- Pd7In3 (C2/m): r²SCAN Fermi-level DOS projected onto Pd 4d orbitals (per eV per Pd atom) 0.21, Fermi-level DOS projected onto In 5s orbitals (per eV per In atom) 0.071, Fermi-level DOS projected onto In 5p orbitals (per eV per In atom) 0.26